Within HSE, an In–S defect pair (In_Hf–S_O) in monoclinic HfO2 in P21/c (charge 0, spin 1/2, on the O site with 3 Hf at a mean 2.08 Å, about C1 symmetry) (remark: this charge is never the stable one) is found to have a sum of Hf atomic spin populations of 0.02 electrons, a sum of In atomic spin populations of 0.01 electrons, a sum of O atomic spin populations of 0.50 electrons and a sum of S atomic spin populations of 0.47 electrons.